DFT results

| Formula | Symmetry | Case | Functional | Remark | Result |
|---|---|---|---|---|---|
| Rb2In3Sb3Te | Cm | - | r²SCAN+rVV10 | - | calculated density 4.99 g cm⁻³; ΔE vs. competing phases 59 meV/atom; E_coh 2.75 eV per atom |
| MnFeS2 | Pccm | - | r2SCAN meta-GGA | - | calculated density 3.54 g cm⁻³; ΔE vs. competing phases 95 meV/atom; E_coh 4.19 eV per atom |
| Ba1 Ge3 Ni5 | Cmcm, #63 | - | r2SCAN meta-GGA | - | calculated E_gap 0.00 eV |
| hexagonal FeSe | P63/mmc | - | r²SCAN+rVV10 | - | largest atomic magnetic moment 3.27 μB; saturation magnetization 0.00 T; absolute spin polarisation at the Fermi level 0.0 %; energy advantage of parallel spin alignment over the best alternative arrangement -181.9 meV per magnetic atom |
| Re2FeB2 | Immm | - | r2SCAN meta-GGA | - | calculated E_gap 0.00 eV |
| Cr3 F1 H1 O5 | Cm, #8 | - | r2SCAN meta-GGA | the magnetic order is undecided | largest atomic magnetic moment 2.20 μB; saturation magnetization 0.99 T; absolute spin polarisation at the Fermi level 100 %; energy advantage of parallel spin alignment over the best alternative arrangement 3 meV per magnetic atom |
| Cl1 Sc1 Te1 | P63mc, #186 | - | DFT (PBE) | - | magnetic moment per atom 0.00 μ_B/atom |
| Fe2 O5 V1 | P-1, #2 | - | r²SCAN+rVV10 | - | largest atomic magnetic moment 3.80 μB; saturation magnetization 0.58 T; absolute spin polarisation at the Fermi level 100 %; energy advantage of parallel spin alignment over the best alternative arrangement -139 meV per magnetic atom |
| Al1 K1 Mg1 P2 | Cccm, #66 | - | LAK | - | volume per atom 23.8 Å³/atom |
| Hg2 Mg1 Mn1 | Fm-3m, #225 | - | r2SCAN meta-GGA | - | largest atomic magnetic moment 4.24 μB; saturation magnetization 0.62 T; absolute spin polarisation at the Fermi level 13 %; energy advantage of parallel spin alignment over the best alternative arrangement 64 meV per magnetic atom |
| Cu1 Lu1 Pb1 S3 | Cmcm, #63 | gap: HSE06, wavelength: 589, thickness: 500 | r²SCAN+rVV10 with independent particles and HSE06's gap, at 589 nm | - | n at 589 nm (for ħω < direct Eg) 3.16; optical birefringence at λ = 589 nm (provided ħω is below the direct bandgap) 0.110 |
| Fe2 K1 O4 Tl1 | R-3, #148 | - | r2SCAN meta-GGA | - | largest atomic magnetic moment 3.48 μB; saturation magnetization 0.00 T; energy advantage of parallel spin alignment over the best alternative arrangement -461 meV per magnetic atom |